First-principles data

the (3 3 10) symmetric tilt boundary with tilt axis [1-10] in C11b WSi2 was studied in PBEsol + Landauer transport (remark: the same calculation in r2SCAN missed its lab check on pure metals' clean boundaries; sensitive to the cell, as the crystal has few channels), where its specific resistance equals 9.29 fΩ m², its 1 − T̄ (T̄ = mean electron transmission probability) equals 60.6 % and its areal Landauer conductance equals 0.06524 ×10¹⁵ S/m².
the Al-terminated θ-CuAl2(110) / 7 atomic planes of N-terminated rock-salt TaN(111) / Al-terminated θ-CuAl2(110) junction (bottom layer first, near-coincidence cell with 3, 7 and 3 surface unit cells, strain no more than 2.1%, twist angles between neighbouring crystals' close-packed directions θ_1 = 17°, θ_2 = 17°) was studied in LAK + Landauer transport (remark: the same calculation in r2SCAN missed its lab check on sharp joins of pure metals; an idealized interface; may not be converged), where its specific resistance equals 8.82 fΩ m², its 1 − T̄ (T̄ = mean electron transmission probability) equals 88.6 % and its areal Landauer conductance equals 0.1005 ×10¹⁵ S/m².
the asymmetric (-10 -3 -1)/(9 4 -3) interface between θ-CuAl2 grains misoriented by 54° was studied in LAK + Landauer transport (remark: the same calculation in r2SCAN missed its lab check on pure metals' clean boundaries), where its specific resistance equals 1.07 fΩ m², its mean electron reflection probability for incidence from the (-10 -3 -1) grain equals 49.5 %, its mean electron reflection probability for incidence from the (9 4 -3) grain equals 49.8 % and its areal Landauer conductance equals 0.4624 ×10¹⁵ S/m².
the Σ33 (554)[1-10] symmetric tilt grain boundary in bcc Ta was studied in r2SCAN + Landauer transport (remark: this method missed its lab check), where its specific resistance equals 0.650 fΩ m², its 1 − T̄ (T̄ = mean electron transmission probability) equals 52.7 % and its areal Landauer conductance equals 0.8114 ×10¹⁵ S/m².